Simulation summary

Q: What does r2SCAN give for thortveitite-type scandium disilicate?
A: The mean Sc Bader volume is 8.8 Å^3, the mean Si Bader volume is 2.7 Å^3 and the mean O Bader volume is 14.8 Å^3.

Task: estimate the r2SCAN result for V2CrPd9 [P4/mmm].
Answer: mean V Bader volume 10.1 Å^3, mean Cr Bader volume 10.9 Å^3 and mean Pd Bader volume 16.1 Å^3

Task: estimate the r2SCAN+rVV10 result for BaPb5Br12 [C2/m].
Answer: mean Ba Bader volume 28.1 Å^3, mean Pb Bader volume 25.7 Å^3 and mean Br Bader volume 40.2 Å^3

Task: estimate the r2SCAN+U result for iron(II) sulfite [R-3].
Answer: mean Fe Bader volume 10.0 Å^3, mean S Bader volume 12.1 Å^3 and mean O Bader volume 13.1 Å^3